Simulation summary

Calculations on a Zn atom (bonded to 4 O; 3.79 Å from the defect) at an O vacancy (charge +2; the missing O was bonded to 1 In and 2 Ga; nearest metals Ga at 2.2 Å, In at 2.5 Å, Ga at 2.7 Å, Ga at 3.2 Å and In at 3.7 Å) in a-InGaZnO4 model prepared by cooling at 3 K/ps with LAK on r²SCAN geometries (remark: such values missed their lab check; a learned potential made the glass; includes a lasting rearrangement of the glass) yield a C_Q (e²qQ/h) of ⁶⁷Zn of 9.5 MHz.